{"compound": "Y3Mg3Pd2Au", "space_group": "P-62m", "method": "r2SCAN meta-GGA", "nearest neighbours (Mg–Au) [Å]": 2.76, "nearest neighbours (Mg–Pd) [Å]": 2.85, "nearest neighbours (Y–Pd) [Å]": 3.05}
{"compound": "La2PdPtZn4", "space_group": "Amm2", "method": "r2SCAN meta-GGA", "states at the Fermi level [per eV per atom]": 0.46}
{"compound": "Ca5Al5Sn", "space_group": "P-6m2", "method": "r2SCAN meta-GGA", "field gradient Vzz (Sn) [×10²¹ V/m²]": 5.26, "field gradient's asymmetry (Sn)": 0.00}
{"compound": "Sr2NbVO6", "space_group": "C2/m", "method": "r2SCAN+U", "electron density of states mass [m_e]": 2.0, "effective density of conduction states at 300 K [per cm³]": 7.1e+19, "distance to the next conduction band of its spin [eV]": 0.36, "hole mass [m_e]": 4.4, "hole density of states mass [m_e]": 11, "effective density of valence states at 300 K [per cm³]": 9.3e+20}
{"compound": "GdAgZnP2", "space_group": "P3m1", "method": "r2SCAN meta-GGA", "mean electron effective mass [m_e]": 0.51}
{"compound": "PdAg4Zn15", "space_group": "P4/mmm", "method": "r2SCAN meta-GGA", "volume [Å³/atom]": 15}
{"compound": "K2VF5·H2O", "space_group": "C2/c", "method": "r2SCAN+U", "net magnetic moment [μB/atom]": 0.2}
{"compound": "MgAu3In5", "space_group": "C2/c", "method": "r2SCAN meta-GGA", "states at Fermi level with spin-orbit coupling [per eV per atom]": 0.33}
{"compound": "Zr3Ni2PtAl3", "space_group": "P-62m", "method": "r2SCAN meta-GGA", "interband ε2 (0.5 eV)": 59, "interband ε2 (0.75 eV)": 44, "interband ε2 (1 eV)": 28, "interband ε2 (1.25 eV)": 29, "interband ε2 (1.5 eV)": 29, "interband ε2 (2 eV)": 22}
{"compound": "CaScNi2Al4", "space_group": "Amm2", "method": "r2SCAN meta-GGA", "formation energy [eV/atom]": -0.6}
{"compound": "LaMgPt", "space_group": "P-62m", "method": "r2SCAN meta-GGA", "interband ε2 (0.5 eV)": 81, "interband ε2 (0.75 eV)": 45, "interband ε2 (1 eV)": 37, "interband ε2 (1.25 eV)": 28, "interband ε2 (1.5 eV)": 17, "interband ε2 (2 eV)": 16}
{"compound": "CaZnGa", "space_group": "Pnma", "method": "r2SCAN meta-GGA", "formation energy [eV/atom]": -0.5}